Calculated properties

When Bi3GaO6 (R3) is calculated with MACE-MPA-0+D3(BJ) (machine-learned potential), the C44 is 23.28 GPa, the Poisson's ratio (Voigt–Reuss–Hill average) is 0.410, the longitudinal sound speed in the polycrystalline material is 3.572 km s⁻¹, the v_t (polycrystal) is 1.393 km s⁻¹ and the Debye temperature from elastic constants is 191.9 K.
When WMoSeSTe2 (P3m1) is calculated with rev-vdW-DF2 (remark: doubtful), the conduction-band effective mass is 0.54 m₀.
We ran DFT (PBEsol) on Ti3VO6 (R3) and found that its atomic volume is 10.1 Å³ per atom.
When a two-dimensional structure of NbSnS4 is calculated with DFT-LDA, the work function Φ is 5.84 eV.
When Ca3ZnCrO6 (R-3c) is calculated with DFT (r2SCAN), the computed band gap on the k-point mesh, which may exceed the true gap (0 if below 0.1 eV) is 0.37 eV.
When Na4GeO4 (P-1) is calculated with PBE0@PBE, the computed electronic band gap is 5.37 eV.
We ran DFT (PBE) on Ga3Al3AsP5 (P1) (+3% shear strain between [100] and [001]) and found that its E_strain is 3.577 meV per atom and its shear stress is 1.804 GPa.
We ran PET-OMat-S (machine-learned potential) on Pb5S2Se3 (R-3m) (remark: without LO-TO splitting) and found that its top zone-centre optical mode is 215 1/cm.